DFT results

Fe2Ir5Sc (space group I4/mmm), transition: Néel / r2SCAN linear response / paramagnetic Curie temperature θ_p from linear-response theory -572 K